Within HSE06 hybrid DFT, a F dopant on an O site adjacent to an Al dopant on a Sn site in rutile tin dioxide (charge +1, spin 1/2, about Cs symmetry, nucleus: Sn with 6 O at 2.02 to 2.24 Å, 2.24 Å from the atom with the most spin) (remark: the isotropic part lacks core polarization) is found to have an isotropic component of the tin-119 hyperfine tensor of 84.5 MHz and an A$_{dip}$(¹¹⁹Sn) (A∥ = A$_{iso}$ + 2A_dip) of 4.62 MHz.
A Sn dopant on a Hf site adjacent to a Nb dopant on a Hf site in monoclinic hafnium oxide (charge 0, spin 1/2, about C1 symmetry, nucleus: Sn with 7 O at 2.03 to 2.36 Å, part of the defect, 3.4 Å from the atom with the most spin) was studied in PBEsol on HSE06 geometries (remark: the isotropic part lacks core polarization), where its isotropic component of the tin-119 hyperfine tensor equals -3448 MHz and its A$_{dip}$(¹¹⁹Sn) (A∥ = A$_{iso}$ + 2A_dip) equals -10.4 MHz.
Within HSE06 hybrid DFT, a Sn dopant on an Al site in wurtzite aluminum nitride (charge 0, spin 1/2, about Cs symmetry, nucleus: Sn with 4 N at 2.10 to 2.16 Å, part of the defect and with the most spin) (remark: this charge is never the stable one; the isotropic part lacks core polarization) is found to have an isotropic component of the tin-119 hyperfine tensor of -10741 MHz and an A$_{dip}$(¹¹⁹Sn) (A∥ = A$_{iso}$ + 2A_dip) of -112 MHz.
A Sn dopant on a Ga site adjacent to a Ca dopant on a Ga site in wurtzite gallium nitride [P6$_3$mc] (charge +1, spin 1/2, about C1 symmetry, nucleus: Sn with 4 N at 2.00 to 2.05 Å, part of the defect, 4.9 Å from the atom with the most spin) was studied in r2SCAN on HSE06 geometries (remark: rough, as it's sensitive to the k-mesh; the isotropic part lacks core polarization), where its isotropic component of the tin-119 hyperfine tensor equals 2.30 MHz and its A$_{dip}$(¹¹⁹Sn) (A∥ = A$_{iso}$ + 2A_dip) equals -0.18 MHz.
A Sn dopant on a Si site adjacent to an Al dopant on a Si site in low quartz (silica) (charge 0, spin 1/2, about C1 symmetry, nucleus: Sn with 4 O at 1.89 to 1.98 Å, part of the defect, 1.98 Å from the atom with the most spin) was studied in PBEsol on HSE06 geometries (remark: HSE06, which gave the structure, may spread the hole too far; the isotropic part lacks core polarization), where its isotropic component of the tin-119 hyperfine tensor equals 272 MHz and its A$_{dip}$(¹¹⁹Sn) (A∥ = A$_{iso}$ + 2A_dip) equals 5.64 MHz.